Calculated properties

When La2Ir4GaSi3 [P-4m2] is calculated with r2SCAN meta-GGA, the La 5d electron count per atom (filled states) is 2.2, the E_F-referenced center of mass of the occupied La 5d partial DOS is -3.07 eV, the La 4f electron count per atom (filled states) is 0.2, the E_F-referenced center of mass of the occupied La 4f partial DOS is -2.18 eV, the Ir 5d electron count per atom (filled states) is 8.1 and the E_F-referenced center of mass of the occupied Ir 5d partial DOS is -3.20 eV.
When C14H14Cl2N2O4 [P-1] is calculated with r2SCAN+rVV10, the N 2p electron count per atom (filled states) is 3.7, the occupied N 2p band centre relative to the VBM is -5.59 eV, the Cl 3p electron count per atom (filled states) is 5.1 and the occupied Cl 3p band centre relative to the VBM is -2.68 eV.
We ran r2SCAN meta-GGA on Zn₅Sc₄Ca [P4/mmm, no. 123] and found that its Sc 3d electron count per atom (filled states) is 2.2, its E_F-referenced center of mass of the occupied Sc 3d partial DOS is -1.55 eV, its Zn 3d electron count per atom (filled states) is 9.9 and its E_F-referenced center of mass of the occupied Zn 3d partial DOS is -7.23 eV.
We ran r2SCAN+rVV10 on SnCeCl₆ [P-31c, no. 163] and found that its Cl 3p electron count per atom (filled states) is 5.3 and its occupied Cl 3p band centre relative to the VBM is -2.66 eV.
We ran r2SCAN meta-GGA on Rb₂PtC₂O₆ [C2/m, no. 12] and found that its O 2p electron count per atom (filled states) is 4.8 and its occupied O 2p band centre relative to the VBM is -4.54 eV.
We ran r2SCAN+U+rVV10 on WRb₂Cl₄F₂ [C2/m, no. 12] and found that its Rb 4p electron count per atom (filled states) is 6.0, its occupied Rb 4p band centre relative to the VBM is -9.87 eV, its W 5d electron count per atom (filled states) is 3.6, its occupied W 5d band centre relative to the VBM is -3.74 eV, its Cl 3p electron count per atom (filled states) is 5.5 and its occupied Cl 3p band centre relative to the VBM is -2.88 eV.
When La4YN5 [I4] is calculated with r2SCAN meta-GGA, the N 2p electron count per atom (filled states) is 4.0 and the occupied N 2p band centre relative to the VBM is -1.28 eV.
When IrLa₂Ge₂ [C2/m, no. 12] is calculated with r2SCAN meta-GGA, the Ge 4s electron count per atom (filled states) is 1.4, the E_F-referenced center of mass of the occupied Ge 4s partial DOS is -8.50 eV, the Ge 4p electron count per atom (filled states) is 2.9 and the E_F-referenced center of mass of the occupied Ge 4p partial DOS is -2.48 eV.